Compound & Space group & System & Functional & Remark & Result \\
\hline
LaMnTi2O6 (lanthanum manganese titanium oxide) & Pmc21 & - & r²SCAN & - & cell volume per atom 11.4 Å3/atom \\
LaP5 (lanthanum phosphide) & P21/m & - & r²SCAN & - & cell volume per atom 21.9 Å3/atom \\
Mg2S2Cl3 & P-1 & - & r²SCAN & - & formation energy -1.55 eV atom⁻¹ \\
Th3Be2GaSi4 (thorium beryllium gallium silicide) & P-3m1 & - & r²SCAN & - & cell volume per atom 19.7 Å3/atom \\
YSc3O6 & P21/m & (30-1) surface & r²SCAN & - & electron affinity Eea calculated with a semilocal XC functional 3.47 eV; semi-local DFT ionization potential (IP) 6.66 eV \\
Nd6Mg23 & Fm-3m & interstitial H & r²SCAN & 4f moments left out & E_bind (single H interstitial) 0.82 eV; ΔV_rel(H_i) 1.1 Å³; ΔM_tot of the cell on adding one H atom 0.79 Bohr magnetons \\
TaNbO5 & P-1 & - & r2SCAN+rVV10 & - & net spin moment 0.00 μB per atom \\
Hf-Ir-Zn compound HfIrZn & Cmcm & - & r²SCAN & - & formation energy -0.82 eV atom⁻¹ \\